Al(CH3)3 on F-precovered Mo(110) (10.7 F/nm²) (supercell area of 1.12 nm²) was studied in r²SCAN+rVV10//rev-vdW-DF2 (remark: the same calculation in rev-vdW-DF2 missed its lab check on clean surfaces; the layer rearranges into a higher form than its reference, and a lower one may exist; an adsorbed state may be short-lived; the layer has a lower arrangement that the search missed), where its change in adsorption energy from the clean surface (positive if weaker) equals 0.37 eV.
An O atom (bonded to 1 In, 1 Ga and 1 Zn; 2.86 Å from the defect) at an O vacancy (charge +2; the missing O was bonded to 2 Ga and 1 Zn; nearest metals Ga at 1.8 Å, Zn at 2.0 Å, Ga at 2.1 Å, Ga at 3.3 Å and Ga at 3.7 Å) in a-InGaZnO4 at a low density of 5.53 g/cm³ was studied in LAK on r²SCAN geometries (remark: such values missed their lab check; a learned potential made the glass), where its quadrupole coupling C_Q of ¹⁷O equals 3.96 MHz.
an isolated system of one neutral vanadium atom and one neutral strontium atom (lowest electronic state found, positive when Sr carries the partial positive charge) was studied in scalar-relativistic r²SCAN, where its dipole moment (2 Å apart) equals 2.81 D, its dipole moment (2.2 Å apart) equals 1.48 D, its dipole moment (2.4 Å apart) equals 0.58 D and its dipole moment (2.6 Å apart) equals 0.19 D.
An In atom (bonded to 7 O at 2.19 to 2.37 Å) in amorphous In-Ga oxide (In:Ga = 1:1) (defect-free, quenched sample 4) was studied in HSE06 on r²SCAN geometries (remark: such values missed their lab check, which had only other elements; a learned potential made the glass), where its quadrupole coupling C_Q of ¹¹⁵In equals 115 MHz.
The reaction Zn* + 2 HCl(g) + CO(g) → Zn vacancy holding 2 H + ZnCl2(CO)(g) at a top Zn atom (originally bonded to 3 O) on bare wurtzite ZnO(10-10) (1.34 nm² cell) was studied in rev-vdW-DF2//r²SCAN+rVV10 (remark: not checked against measurements), where its overall reaction energy per atom removed equals -1.36 eV.
Within r²SCAN with HSE06 band edges, interstitial Si in InAl7N8 in Cm (an ordered alloy) (remark: a lower state may be missing; not converged with the cell's size; such peaks were too low in GaN) is found to have an emission peak if radiative (hole capture at charge -1) of 3.21 eV.
Within PBEsol (partly with r²SCAN force constants) + T-matrix and Boltzmann transport, Er incorporated on the Sn sublattice in cassiterite (stannic oxide) (charge state -1, free-carrier scattering neglected, defect concentration 1 × 10²⁰ cm⁻³, directionally averaged) (remark: the same calculation in r2SCAN missed its lab check on dopants that give free carriers; the defect's scattering is probably a little low) is found to have a reduction of the lattice thermal conductivity at 300 K of 22 % and an added thermal resistivity at 300 K of 7.5 m K/kW.
Within r2SCAN, an O atom (bonded to 4 Zn; 3.19 Å from the defect) at interstitial H (charge -1; as H on metal; nearest metals Zn at 1.7 Å, Zn at 1.7 Å, Zn at 2.6 Å, Zn at 2.6 Å and Zn at 2.7 Å) in non-crystalline In-Zn oxide of metal composition In:Zn = 1:3 (remark: such values missed their lab check; a learned potential made the glass; usually not the lowest form at this charge) is found to have a quadrupole coupling C_Q of ¹⁷O of 1.78 MHz and a field-gradient asymmetry η of 0.77.
CNC(CH3)(O)NC* → CH3C(O)NC* + CN* on Ni(111) was studied in RPBE//rev-vdW-DF2, where its activation barrier from the adsorbed reactant equals 0.00 eV.
Within r2SCAN, an excess nitrogen atom in a-TaN (in one cell, at the most stable site, with nearby atoms Ta 2.07, Ta 2.08, Ta 2.10, Ta 2.16, Ta 2.23 Å away) (remark: a learned potential made the glass) is found to have a vibrational frequency of N in the fixed host (lowest of three modes) of 577 cm⁻¹, a vibrational frequency of N in the fixed host (middle of three modes) of 619 cm⁻¹ and a vibrational frequency of N in the fixed host (highest of three modes) of 662 cm⁻¹.
Nb incorporated on the Si sublattice in 4H-carborundum (quasi-cubic Si site, spin moment 1 μB in charge state 0 and 2 μB in charge state -1) was studied in r2SCAN, where its mass-weighted displacement ΔQ between the charge states (0/-1) equals 1.35 amu^½ Å and its largest displacement of an atom between the charge states (0/-1) equals 0.12 Å.
the gas-phase release of a singly charged chlorine cation from IrFCl⁺ to form IrF was studied in ωB97M-V//ωB97X-D3(BJ) (remark: not checked against measurements; includes a large, rough spin-orbit shift), where its dissociation energy at 0 K equals 6.76 eV.
An ordered monolayer of the sulfonic acid C10H5F17O3S (R-SO3H → RSO3* + H*, R = 1H,1H,2H,2H-perfluorodecyl, H* on a surface anion) on α-Al2O3 (surface orientation (0001), no adsorbates) (grafting density 2.04 molecules/nm², 2 per simulation cell) was studied in rev-vdW-DF2 (remark: not checked against measurements; a surface atom has sunk, which raises the work function, and another form may be as low), where its reaction energy per molecule (from the uncoated surface and the gas, negative if favourable) equals -3.60 eV and its reaction energy per area (from the uncoated surface and the gas, negative if favourable) equals -7.4 eV/nm².
Within r2SCAN, the O atom (of those within 4 Å) whose 1s level changes most at an O vacancy (charge +2) in amorphous mixed oxide of indium, gallium and zinc in the atomic proportions 1:3:6 (remark: such values missed their lab check; a learned potential made the glass; some sites aren't minima in HSE06; some sites include a lasting rearrangement of the glass) is found to have a size of the quadrupole coupling C_Q of ¹⁷O (mean over 17 sites) of 3.82 MHz, a size of the quadrupole coupling C_Q of ¹⁷O (lowest of 17 sites) of 1.52 MHz, a size of the quadrupole coupling C_Q of ¹⁷O (highest of 17 sites) of 6.26 MHz, a scatter (1σ) of the size of the quadrupole coupling C_Q of ¹⁷O (over 17 sites) of 1.38 MHz, a size of the quadrupole coupling C_Q of ¹⁷O (mean over the 3 sites where it's bonded to 2 Ga and 1 Zn) of 4.91 MHz and a size of the quadrupole coupling C_Q of ¹⁷O (mean over the 3 sites where it's bonded to 1 In, 1 Ga and 1 Zn) of 5.01 MHz.
The reaction O-[C4H12NSi]* + Ru(EtCp)2 → O-Ru(EtCp)* + [C4H12NSi]EtCp (Ru(EtCp)2 = bis(ethylcyclopentadienyl)ruthenium) at a full inhibitor layer of bis(dimethylamino)dimethylsilane (bound by SiMe2(NMe2)2 + H* → SiC4H12N* + C2H7N; 1.7 per nm²) on amorphous HfO2 with 6.7 OH/nm² (surface cell area 1.19 nm²) was studied in ωB97M-V//r²SCAN+rVV10 (remark: not checked against measurements; from a constrained structure, not a true saddle; one patch of a glass that a learned potential made), where its transition-state energy (relative to the separated reactants) equals 4.66 eV and its activation barrier (from the adsorbed state) equals 5.59 eV.
A F interstitial next to O incorporated on the N sublattice in gallium(III) nitride (GaN) (charge +1, spin 1/2, about C1 symmetry, nucleus: F with 1 Ga at 1.84 Å, part of the defect, 2.18 Å from the atom with the most spin) was studied in HSE06 (remark: this charge is never the stable one; in a test radical the isotropic part was over 25% off the all-electron value), where its isotropic ¹⁹F hyperfine coupling a equals 301 MHz and its axial ¹⁹F hyperfine coupling b (A∥ = a + 2b) equals 118 MHz.